First-principles data

magnesium indium tin nitride MgIn2SnN4 (Pmm2) by HSE → formation energy 0.00 eV/atom
MnRhCoAl intermetallic (P-42m) by DFT-LDA → formation energy -0.37 eV/atom
Ba3Sr3SnPb2Ge3 (C2) by optB86b-vdW (remark: doubtful: it includes the strain energy of another functional's geometry) → formation energy -0.64 eV/atom
aluminum lead niobium oxide AlPb2NbO6 (Amm2) by MACE-MPA-0 (machine-learned potential) → formation energy -2.24 eV/atom
tin indium telluride SnIn6Te10 (R-3m) by r2SCAN+D3(BJ) → formation energy -0.36 eV/atom
In2Ga7 (P-31m) by PBEsol+D3(BJ) (remark: doubtful: it includes the strain energy of another functional's geometry) → formation energy 0.02 eV/atom
MoFeIr2 intermetallic (Pmmm) by GGA-PBEsol (remark: not the ground state) → formation energy -0.19 eV/atom
Hf3Pd5 intermetallic (P4/mmm) by HSE (remark: doubtful: it includes the strain energy of another functional's geometry) → formation energy -0.95 eV/atom
ZrHg2Sb (I-4m2) by PET-OMAD-S (machine-learned potential) → formation energy -0.22 eV/atom
Pb3GeO (Pm-3m) by DFT-LDA (remark: doubtful: it includes the strain energy of another functional's geometry) → formation energy -0.25 eV/atom
ordered HgGe0.5Si0.5P2 (I-4) by r²SCAN → formation energy -0.06 eV/atom
Ba5Mg6 intermetallic (P-6m2) by GGA-PBEsol → formation energy -0.05 eV/atom
Ba2Fe2OSe2F2 (I4/mmm) by r²SCAN → formation energy -2.30 eV/atom
Cu2HgGeSeTe3 (Cm) by N12 → formation energy -0.13 eV/atom
Mo3Cr2 (P4/mmm) by PET-OMat-S (machine-learned potential) → formation energy 0.06 eV/atom
Cr2NiAu intermetallic (P4/mmm) by SCAN+rVV10 (remark: doubtful: it includes the strain energy of another functional's geometry) → formation energy 0.02 eV/atom
In2Ga5PBi6 (R3m) by PET-OMAD-S (machine-learned potential) → formation energy 0.06 eV/atom
Ta4FeZn intermetallic (P4/mmm) by MACE-MPA-0 (machine-learned potential) → formation energy 0.01 eV/atom
Na2TlPTe4 (I-42m) by optPBE-vdW → formation energy -0.37 eV/atom
Ga7PAs4Sb2 (R3m) by HSE → formation energy -0.37 eV/atom
Sr3IrO6 (Fm-3m) by GGA-PBEsol (remark: doubtful) → formation energy -2.04 eV/atom
ScAgLi2 intermetallic (Fm-3m) by SevenNet-l3i5 (machine-learned potential) → formation energy -0.04 eV/atom
MnCo2Al2Ga2 (F222) by r²SCAN (remark: doubtful: it includes the strain energy of another functional's geometry) → formation energy -0.28 eV/atom
CdHgOTe (P-4) by MACE-MPA-0+D3(BJ) (machine-learned potential) → formation energy -0.46 eV/atom